Computed values

DFT (PBEsol) predicts that W3MoO12 (space group Pmm2, No. 25) (biaxially strained by +1.5% in the (100) plane) has an atomic volume of 14 Å3/atom.
GFN1-xTB (tight binding) predicts that Ge7Si (space group P3m1, No. 156) (-1.5% uniaxial strain parallel to [11-20]) has an energy relative to the unstrained structure of 1.531 meV per atom and an applied uniaxial stress (σ > 0 for tension) of -1.407 GPa.
DFT (PBE) gives NbTa3Al4 (space group Pmmm, No. 47) an atomic volume of 17 Å3/atom.
HSE06@PBE gives KAg2PS4 (space group I-42m) (at 6 GPa) a computed direct band gap of 2.002 eV.
rigid-ion Morse (force field) predicts that Ge2SnSiO8 (space group Immm, No. 71) (biaxially strained by -2.4% in the (010) plane) has an energy relative to the unstrained structure of 20.95 meV per atom and a direction-averaged in-plane stress σip (positive for tension) of -14.86 GPa.
MACE-MPA-0 (machine-learned potential) gives FePtNi6 (space group Pmm2) (-1% biaxial strain in the (001) plane) an energy relative to the unstrained structure of 2.593 meV per atom and a direction-averaged in-plane stress σip (positive for tension) of -3.597 GPa.
GFN1-xTB (tight binding) gives Ti8CN7 (space group Cmmm, No. 65) (biaxially strained by +3% in the (001) plane) an energy relative to the unstrained structure of 19.61 meV per atom and a direction-averaged in-plane stress σip (positive for tension) of 10.09 GPa.
DFT (PBEsol) predicts that Pb2SSe (space group R-3m, No. 166) has a heat of formation of -0.5 eV atom⁻¹.
PBE+D3(BJ) predicts that InB3N3As (space group Pmm2, No. 25) has a heat of formation of -0.2 eV atom⁻¹.
MACE-MPA-0 (machine-learned potential) predicts that V2Al5 (space group P4/mbm) (+1% uniaxial strain along [100], other dimensions held) has an energy relative to the unstrained structure of 1.130 meV per atom and an applied uniaxial stress (σ > 0 for tension) of 2.283 GPa.
PBE+D3(BJ) predicts that InGa2Al2As5 (space group I-4m2) (+1% biaxial strain in the (001) plane) has a computed direct band gap of 0.597 eV.
GW (G0W0 from PBE) gives HfSnS4 (space group P-3m1, No. 164) (+1.6% uniaxial strain parallel to [11-20]) a computed direct band gap of 2.518 eV.
DFT (PBE) predicts that GeZr2O6 (space group C2) has an average nearest-neighbor distance at the 4-coordinate Zr site of 1.967 Å.
DFT (PBEsol) predicts that YCuOTe (space group Pmm2, No. 25) (remark: without LO-TO splitting) has a maximum zone-center phonon frequency (no LO-TO splitting) of 449 cm-1.
DFT (PBE) predicts that Hf2ZrS6 (space group R-3, No. 148) (biaxially strained by +0.75% in the (0001) plane) has a conduction-band effective mass of 0.62 m0.
DFT (PBEsol) gives ScSi2NbO8 (space group I-4m2) (-3.6% biaxial strain in the (110) plane, other dimensions held) a computed electronic band gap of 3.2 eV.